When an O atom (bonded to 1 In, 1 Ga and 1 Zn; 3.92 Å from the defect) at interstitial H (charge +1; as a hydroxyl; nearest metals Zn at 2.5 Å, In at 2.6 Å, Zn at 2.6 Å, In at 2.8 Å and In at 3.0 Å) in a-InGaZnO<sub>4</sub> at a low density of 4.75 g/cm³ is calculated with HSE06 on r²SCAN geometries (remark: such values missed their lab check; a learned potential made the glass), the ¹⁷O quadrupole coupling constant (C_Q) is 3.90 MHz.